r²SCAN gives W at the coincidence interface of Ir(111) with O-terminated α-quartz SiO2(0001) (one solute atom per 0.83 nm², matched at 13:4 surface cells, rotated by 13.9°, SiO2 strained by -0.4% and -0.4%) (remark: this method missed its lab check; an idealized interface, with no sites tried inside the SiO2; the partner has distorted; the fracture surfaces are metastable; the bare oxygen-rich face may have a lower form) a Rice-Wang change in the work of separation per solute atom (negative if embrittling) (solute on the Ir fracture surface) of 0.92 eV and a change in the work of separation per area (solute on the Ir fracture surface) of 0.18 J/m². RPBE//rev-vdW-DF2 predicts that CHNH2(ads) → CHNH(ads) + H(ads) on Al-terminated RuAl(100) has an activation barrier from the adsorbed reactant of 0.69 eV. HSE06 gives Mg on Ga's site in GaAl7N8 [Cm] (an ordered alloy, with the pure elements as reservoirs) (remark: not checked against measurements) a formation energy with Fermi level in mid gap of 0.08 eV, a most stable charge with Fermi level in mid gap of -1 e, a formation energy with Fermi level at valence band top (charge 0) of 2.05 eV and a formation energy with Fermi level at valence band top (charge -1) of 2.69 eV. LDA gives Al- and F-doped o-ZrO2 (Pca2₁), Al on 3.12% of cation sites and F on 1.56% of anion sites (fully relaxed, single Zr31AlO63F SQS) (remark: not checked against measurements) a mean optical permittivity of 5.40. LAK on r2SCAN geometries predicts that SiC (polytype 4H, P63mc) with 3.8×10²⁰ cm⁻³ of As impurities at 0.781% occupancy of the C sublattice (charge-neutral periodic doping, hexagonal site bonded to 4 silicon atoms, cell fixed to the undoped r2SCAN lattice, dopant site symmetry 3m, no spin-orbit interaction) (remark: the same calculation in HSE06 missed its lab check; another form is close in energy, and other methods may prefer it) has an optical effective mass along c (undoped host with as many electrons in rigid bands) of 0.460 m_e and an optical effective mass perpendicular to c (undoped host with as many electrons in rigid bands) of 0.405 m_e. HISS gives F at an interstitial site in monoclinic hafnium oxide [P2_1/c, #14] (net magnetization 2 μB (q = +1), 1 μB (q = 0), metastable geometry for q = +1) (remark: the same atoms are lower as another defect; the host itself traps this carrier about as well; this method missed its lab check) a transition level above valence band (+1/0) of 0.82 eV and a transition level below conduction band (+1/0) of 5.75 eV. r²SCAN gives the (21-31) TB in AlB2-type TiB2 a radius of the largest interstitial hole, to the nearest nucleus of 1.96 Å. ωB97M-V/SMD//B3LYP-D4 with no outer waters gives [In(NH3)6]³⁺(aq) (octahedral, S = 0) a Wiberg bond order from In to ammonia of 0.35.